[r2SCAN ΔSCF on r2SCAN+rVV10 geometries] bare Si(111), with adatoms and rest atoms (2×2), C atom (bonded to 2 H, C and S) of intact adsorbed EtSH, coverage 0.65 per nm² (remark: not checked against measurements; the real surface's full reconstruction is left out; at best metastable, as a reacted form is lower; less sure, as electrons probably drifted into a level that the hole pulls down): core-level C 1s binding-energy shift (relative to C bonded to 2 H, C and S in gaseous EtSH) = -0.46 eV, final-state (screening) part of the C 1s shift (relative to C bonded to 2 H, C and S in gaseous EtSH) = -2.04 eV
[PBEsol ΔSCF on r2SCAN+rVV10 geometries] bare monoclinic-phase ZrO2 (-111) substrate, C atom (in C2H6N; bonded to 3 H and N; C-N 1.43 Å) of reacted Zr(NMe2)4 (split into C6H18N3Zr (on O and Zr) and C2H6N (on Zr)), coverage 0.75 per nm² (remark: not checked against measurements; other products may be lower): core-level C 1s binding-energy shift (relative to C bonded to 3 H and N in gaseous Zr(NMe2)4, a mean over 8 such atoms) = -0.55 eV
[r2SCAN ΔSCF on r2SCAN+rVV10 geometries] non-crystalline SiO2 carrying 4.1 OH per nm² of surface, C atom (in a molecule with no bond to the surface; bonded to 3 H and C; one of 2 alike) of intact adsorbed acetylacetone (enol), coverage 0.69 per nm² (remark: not checked against measurements; one small patch, and a learned potential made the glass; the surface is metastable, as it has a lower form): core-level C 1s binding-energy shift (relative to C bonded to 3 H and C in gaseous Hacac, a mean over 2 such atoms) = -0.42 eV, initial-state part of the C 1s shift (relative to C bonded to 3 H and C in gaseous Hacac, a mean over 2 such atoms) = 0.34 eV, final-state (screening) part of the C 1s shift (relative to C bonded to 3 H and C in gaseous Hacac, a mean over 2 such atoms) = -0.76 eV
[HSE06 ΔSCF on r2SCAN+rVV10 geometries] adsorbate-free β-Si3N4(0001), C atom (bonded to 3 H and C; C-C 1.54 Å; one of 3 alike) of intact adsorbed W(NtBu)2(NMe2)2, coverage 0.67 per nm² (remark: not checked against measurements; the surface is metastable, as it has a lower form; partly dissociated, with a bond stretched by over 18%): core-level C 1s binding-energy shift (relative to C bonded to 3 H and C in gaseous W(NtBu)2(NMe2)2) = 1.15 eV
[r2SCAN ΔSCF on r2SCAN+rVV10 geometries] W(110) surface with a 1/2 ML (2×1) oxygen overlayer in threefold sites, C atom (in C2H5S; bonded to 2 H, C and S) of reacted EtSH (split into C2H5S (on W) and H (on W)), coverage 0.88 per nm² (remark: not checked against measurements; other products may be lower): core-level C 1s binding-energy shift (relative to C bonded to 2 H, C and S in gaseous EtSH, after adding the adsorbate-free surface's work function) = -1.74 eV, initial-state part of the C 1s shift (relative to C bonded to 2 H, C and S in gaseous EtSH, after adding the adsorbate-free surface's work function) = 1.25 eV, final-state (screening) part of the C 1s shift (relative to C bonded to 2 H, C and S in gaseous EtSH, after adding the adsorbate-free surface's work function) = -2.99 eV
[HSE06 ΔSCF on r2SCAN+rVV10 geometries] bare Ge(100) p(2×2) surface with tilted dimers, C atom (bonded to 3 H and C) of intact adsorbed EtCOOH, coverage 0.78 per nm² (remark: not checked against measurements): core-level C 1s binding-energy shift (relative to C bonded to 3 H and C in gaseous EtCOOH) = -0.75 eV
[RPBE ΔSCF on r2SCAN+rVV10 geometries] Ru(0001) slab with an ordered (2×2) overlayer of O adatoms in threefold hcp positions (¼ monolayer), C atom (bonded to 3 H and C; C-C 1.53 Å) of intact adsorbed ZnEt2, coverage 0.57 per nm² (remark: not checked against measurements; at best metastable, as a reacted form is lower): core-level C 1s binding-energy shift (relative to C bonded to 3 H and C in gaseous ZnEt2, after adding the adsorbate-free surface's work function) = -1.14 eV
[PBEsol ΔSCF on r2SCAN+rVV10 geometries] TiN(111), with a full layer of NH in the places of the next N, C atom (bonded to O and 2 C, and to Ti of the surface) of intact adsorbed hexafluoroacetylacetone (enol), coverage 1.08 per nm² (remark: not checked against measurements; an idealized termination; a bond of the surface opens): core-level C 1s binding-energy shift (relative to C bonded to O and 2 C in gaseous Hhfac, 1.31, 1.36 and 1.52 Å from its heavy neighbours, after adding the adsorbate-free surface's work function) = -6.03 eV
[PBEsol ΔSCF on r2SCAN+rVV10 geometries] bare RuAl(110) surface, C atom (bonded to 3 C and Ru; C-C 1.43 to 1.52 Å, C-Ru 2.23 Å) of intact adsorbed (2,4-dimethylpentadienyl)(ethylcyclopentadienyl)ruthenium, coverage 1.00 per nm² (remark: not checked against measurements; partly dissociated, with a bond stretched by over 18%): core-level C 1s binding-energy shift (relative to C bonded to 3 C and Ru in gaseous Ru(EtCp)(dmpd), 1.43, 1.43, 1.50 and 2.15 Å from its heavy neighbours, after adding the adsorbate-free surface's work function) = -1.09 eV
[r2SCAN ΔSCF on r2SCAN+rVV10 geometries] pristine copper (100) substrate, C atom (in C6H16NSi; bonded to 3 H and C; one of 4 alike) of reacted SiH3(NiPr2) (split into C6H16NSi (on Cu) and H (on Cu)), coverage 0.99 per nm² (remark: not checked against measurements; other products may be lower; the hole is probably overscreened in this small cell; a charge-transfer final state, so the main line may lie higher): core-level C 1s binding-energy shift (relative to C bonded to 3 H and C in gaseous SiH3(NiPr2), after adding the adsorbate-free surface's work function) = -0.75 eV, final-state (screening) part of the C 1s shift (relative to C bonded to 3 H and C in gaseous SiH3(NiPr2), after adding the adsorbate-free surface's work function) = -1.33 eV
[r2SCAN ΔSCF on r2SCAN+rVV10 geometries] hydroxylated monoclinic HfO2(-111), with 2.3 terminal OH and 2.3 bridging OH per nm², C atom (in C8H21HfN2O; bonded to 2 H, N and C; one of 4 alike) of the adsorbed product of the step O-Hf(NEt2)3* + H2O → O-Hf(NEt2)2(OH)* + HNEt2 (earlier: Hf(NEt2)4 binds at O-H and loses NEt2 as HNEt2), coverage 0.76 per nm² (remark: not checked against measurements; the product may have lower forms): core-level C 1s binding-energy shift (relative to C bonded to 2 H, N and C in gaseous Hf(NEt2)4, a mean over 8 such atoms) = 0.05 eV, initial-state part of the C 1s shift (relative to C bonded to 2 H, N and C in gaseous Hf(NEt2)4, a mean over 8 such atoms) = 0.60 eV, final-state (screening) part of the C 1s shift (relative to C bonded to 2 H, N and C in gaseous Hf(NEt2)4, a mean over 8 such atoms) = -0.55 eV
[RPBE ΔSCF on r2SCAN+rVV10 geometries] Mo(110) surface with a 1/2 ML (2×1) oxygen overlayer in threefold sites, C atom (in C6H16NSi; bonded to 3 H and C; one of 4 alike) of reacted SiH3(NiPr2) (split into C6H16NSi (on O) and H (on Mo)), coverage 0.89 per nm² (remark: not checked against measurements; other products may be lower; the hole is probably overscreened in this small cell): core-level C 1s binding-energy shift (relative to C bonded to 3 H and C in gaseous SiH3(NiPr2), after adding the adsorbate-free surface's work function) = 0.01 eV